We ran r²SCAN ΔSCF on r²SCAN+rVV10 geometries on a surface Mg atom (bonded to 5 O, and to O of the adsorbate; 1.1 Å below the adsorbate-free surface's top heavy atom; one of 3 alike) beside reacted atomic O (turned into HO2 (with OH from the slab, on Mg)) on hydroxyl-terminated MgO(111) with 13.1 bridging OH groups per square nanometer (surface coverage 1.09 nm⁻²) (remark: other products may be lower) and found that its Mg 2p3/2 binding energy shift relative to the substrate peak is 0.09 eV, its initial-state term of ΔE_B(Mg 2p3/2) relative to the substrate line is -0.08 eV and its core-hole screening contribution to the Mg 2p3/2 BE shift relative to the substrate signal is 0.17 eV.